Simulation summary

| Formula | Symmetry | Functional | Computed band gap [eV] |
|---|---|---|---|
| GeN₄Sn₂ | #6 | HSE06@PBE | 1.41 |